When pyrite-type SnO₂ is calculated with r²SCAN, the mass density is 7.54 g/cc, the E_hull (compound itself excluded from the hull) is 99 meV/atom and the energy of cohesion is 4.75 eV/atom. As measured, SnO2 (P42/mnm) has a cohesive energy of 4.76 eV per atom (heats of formation). As measured, SnO2 (cassiterite, P42/mnm) has a density of 6.9 g/cm³ (average for mineral).

When TiNbN₂ in P4/mmm is calculated with r²SCAN, the mass density is 6.90 g/cc, the E_hull (compound itself excluded from the hull) is 119 meV/atom, the energy of cohesion is 6.69 eV/atom and the total DOS at the Fermi energy is 0.44 per eV per atom.

We ran r²SCAN+rVV10 on Cu₂MgSiTe₄ in I4̄ and found that its mass density is 5.22 g/cc, its E_hull (compound itself excluded from the hull) is 39 meV/atom and its energy of cohesion is 3.40 eV/atom.

We ran r²SCAN+rVV10 on AgZn₂InTe₄ in I4̄2m and found that its mass density is 5.83 g/cc, its E_hull (compound itself excluded from the hull) is 10 meV/atom and its energy of cohesion is 2.80 eV/atom.